Calculated properties

| compound | case | functional | remark | dissociation energy at 0 K [eV] |
|---|---|---|---|---|
| gas-phase dissociation GePhCl3⁺ → GePhCl2⁺ + Cl | - | ωB97M-V//ωB97X-D3(BJ) | not checked against measurements | 1.77 |
| gas-phase dissociation AlH3(NMe3)⁺ → AlH3⁺ + NMe3 | - | ωB97M-V//ωB97X-D3(BJ) | not checked against measurements | 3.10 |
| the gas-phase dissociation ZrCl3(OtBu)⁺ → ZrCl3⁺ + OtBu | - | ωB97M-V//ωB97X-D3(BJ) | not checked against measurements | 3.09 |
| gas-phase dissociation CuF(dmap)⁺ → CuF + dmap⁺ (rearranged) | dmap: 1-dimethylamino-2-propoxo | ωB97M-V//ωB97X-D3(BJ) | not checked against measurements; a ground state's spin is unsure; the ion is at best metastable | -0.45 |
| gas-phase dissociation SnMe3F⁻ → SnMe2F⁻ + CH3 | - | ωB97M-V//ωB97X-D3(BJ) | not checked against measurements; the ion is at best metastable; a dipole-bound anion wouldn't show in this basis | 0.64 |
| the gas-phase dissociation CuCp(PMe3)⁺ → CuCp + PMe3⁺ | - | ωB97M-V//ωB97X-D3(BJ) | not checked against measurements | 3.10 |
| gas-phase dissociation CuCp(OH)⁺ → CuCp⁺ + OH | - | ωB97M-V//ωB97X-D3(BJ) | not checked against measurements | 2.11 |
| gas-phase dissociation HfH(vinyl)3⁻ (rearranged) → Hf(vinyl)3 + H⁻ | - | ωB97M-V//ωB97X-D3(BJ) | not checked against measurements | 2.84 |